DFT results

[PW91] LiPtF6 (R-3), Sb substituting for Pt, 1 in 4 (remark: doubtful): N(E) within ~0.4 eV of E_F = 0.471 states/eV per atom
[PBE+D3(BJ)] mitrofanovite Pt₃Te₄, Br_Te center (site 2 of 2), sublattice concentration 1/16: N(E) within ~0.4 eV of E_F = 0.373 states/eV per atom
[revPBE] PdS₂ (Pbca): N(E) within ~0.4 eV of E_F = 0.217 states/eV per atom
[PBE] Si₅C₄Ge (Cm), P_Si center (site 3 of 5), sublattice concentration 1/15: N(E) within ~0.4 eV of E_F = 0.134 states/eV per atom
[PBEsol] Ba₃Ac (P6₃/mmc): N(E) within ~0.4 eV of E_F = 1.685 states/eV per atom
[GFN1-xTB (tight binding)] Si₂CGe (P4̄m2), N_C center, sublattice concentration 1/8: N(E) within ~0.4 eV of E_F = 0.097 states/eV per atom
[r2SCAN+D3(BJ)] AcH₂ (Fm3̄m), V_H⁰ center, 48-atom supercell: N(E) within ~0.4 eV of E_F = 0.303 states/eV per atom
[PBEsol] CrN (I4/mmm), O_N center, sublattice concentration 1/16 (remark: doubtful): N(E) within ~0.4 eV of E_F = 0.612 states/eV per atom, spin polarisation near the Fermi level = 0.77 %